First-principles data

formula; case; theory; remark; thermochemical threshold energy at 0 K [eV]
the gas-phase dissociative electron attachment e⁻ + SeO2(OH)2 → SeO(OH)2⁻ (as loosely held pieces) + O; -; B2GP-PLYP-D3(BJ)//ωB97X-D3(BJ); not checked against measurements; 0.46
gas-phase Br⁺ formation via e⁻ + TaBr → Ta + Br⁺ + 2e⁻; -; B2GP-PLYP-D3(BJ)//ωB97X-D3(BJ); "not checked against measurements; includes a large, rough spin-orbit shift; a ground state's spin is unsure; spin-contaminated; an atom's spin-orbit lowering may be too small"; 15.26
the gas-phase dissociative electron attachment e⁻ + AlF → Al⁻ + F; -; ωB97M-V//ωB97X-D3(BJ); not checked against measurements; 6.69
the gas-phase dissociative ionization e⁻ + nBu → 1-C4H8 + H⁺ + 2 e⁻; parent molecule: butyl radical; ωB97M-V//ωB97X-D3(BJ); not checked against measurements; 14.85
gas-phase dissociative electron attachment e⁻ + GeH3(NHMe) → GeH3 + NHMe⁻; -; r2SCAN-D4//ωB97X-D3(BJ); not checked against measurements; 2.73
the gas-phase ion-pair formation e⁻ + SnMe3(NHtBu) → SnMe2(NHtBu)⁺ + CH3⁻ + e⁻; -; B2GP-PLYP-D3(BJ)//ωB97X-D3(BJ); not checked against measurements; 8.72
the gas-phase ion-pair formation e⁻ + [CuH]2 → CuH⁺ + CuH⁻ + e⁻; -; r2SCAN-D4//ωB97X-D3(BJ); "not checked against measurements; the double hybrid and the other functionals disagree"; 10.33
gas-phase dissociative electron attachment e⁻ + SiCl3(NHMe) → SiCl3⁻ + NHMe; -; B2GP-PLYP-D3(BJ)//ωB97X-D3(BJ); not checked against measurements; 1.57
FeCl₂⁺ + O + 2e⁻ channel in electron ionization of gaseous FeOCl₂; -; CCSD(T)//ωB97X-D3(BJ); "not checked against measurements; some of this molecule's thresholds have a large triples correction"; 12.52
dissociative electron capture by gaseous Co(SiH₃)(CO) to form the Co(SiH₃)⁻ anion and neutral CO; -; CCSD(T)//ωB97X-D3(BJ); "not checked against measurements; a ground state's spin is unsure"; 0.60
gas-phase EI fragmentation pathway TeO₂Br + e⁻ → TeOBr + O⁺ + 2e⁻; -; CCSD(T)//ωB97X-D3(BJ); not checked against measurements; 15.98
electron-induced heterolytic cleavage TaFCl → TaF⁺ + Cl⁻ in the gas phase; -; CCSD(T)//ωB97X-D3(BJ); "not checked against measurements; a ground state's spin is unsure"; 9.05
RuOF₂⁺ + F + 2e⁻ channel in electron ionization of gaseous RuOF₃; -; r2SCAN-D4//ωB97X-D3(BJ); "not checked against measurements; a ground state's spin is unsure"; 13.66
gas-phase electron-impact dissociative ionization e + CF₃CF=CHF → F⁺ + CF₃CCHF + 2e; parent molecule: (Z)-1,2,3,3,3-pentafluoropropene; PBE0-D3(BJ)//ωB97X-D3(BJ); -; 22.55
gas-phase dissociative ionization e⁻ + AlMe2(OSiMe3) → AlMe(OSiMe3)⁺ (rearranged) + CH3 + 2 e⁻; -; ωB97M-V//ωB97X-D3(BJ); not checked against measurements; 9.66
the gas-phase ion-pair formation e⁻ + RuCl2(NH2) → RuCl2⁻ + NH2⁺ + e⁻; -; B2GP-PLYP-D3(BJ)//ωB97X-D3(BJ); not checked against measurements; 10.72